Simulation summary

Crystal, Space group, System, Theory, Vertical shift from the bulk lattice site (positive towards the vacuum) [Å], Displacement parallel to the surface from the ideal bulk site [Å], Bader charge [e], Shortest oxygen-ruthenium distance [Å]
RuO2, P42/mnm, "(101) surface, rutile-type structure, 15.3 Å slab, relaxed in the 1×1 cell, cut between atomic planes 0.99 Å apart, with O outermost on both sides, for the O atom 1.48 Å below the outermost atom", DFT-r2SCAN, 0.00, 0.04, -0.97, 1.963